Computed values

AgNiAsCl in R3m, at 10 GPa; GGA-PBEsol; DOS within ~0.2 eV of E<sub>F</sub> 0.528 states/eV per atom; Fermi velocity averaged over the Fermi surface 3.418 10⁵ m/s
CoAu<sub>2</sub>Ag in Pmm2, orthorhombic, +1.5% biaxial strain in the (001) plane; DFT-LDA; DOS within ~0.2 eV of E<sub>F</sub> 1.212 states/eV per atom; Fermi velocity averaged over the Fermi surface 2.483 10⁵ m/s; spin polarisation near the Fermi level -73.41 %; maximum site-projected spin moment 1.766 Bohr magnetons
CSi<sub>7</sub> in Amm2, orthorhombic; r2SCAN meta-GGA; DOS within ~0.2 eV of E<sub>F</sub> 0.069 states/eV per atom
Ti2CrN3 in P-3m1; WC; DOS within ~0.2 eV of E<sub>F</sub> 0.487 states/eV per atom; spin polarisation near the Fermi level 17.84 %; maximum site-projected spin moment 2.265 Bohr magnetons